Calculated properties

Formula  Space group  System  Theory  γ_surf [J/m2]
Ca2Pd3Sb2  C2/m  (100) surface, 14.9 Å film  r2SCAN  0.77